First-principles data

Task: estimate the optB88-vdW//rev-vdW-DF2 result for the reaction AlH2(Me-amd)* → AlH(Me-amd)* + H* on Ru(0001) (Me-amd: N,N'-dimethylacetamidinate) (remark: this method puts whole depositions too far uphill).
Answer: reaction energy with each species adsorbed separately -0.09 eV